DFT results

## CuGaSeTe [I2$_{1}$2$_{1}$2$_{1}$, No. 24], biaxial ε$_{∥}$ = +0.8%, (100) plane
PBEsol results
average volume per atom: 24 A^3/atom

## CaLuNO [Pmma, No. 51]
PBEsol results
average volume per atom: 16 A^3/atom

## Sn$_{7}$Ge$_{3}$PbSi [P3m1, No. 156], pressure: 4.5 GPa
r²SCAN results
average volume per atom: 29 A^3/atom

## KAgZrF$_{6}$ [P312, No. 149], pressure: 20 GPa
PET-MAD-S 1.6 (machine-learned potential) results
average volume per atom: 13 A^3/atom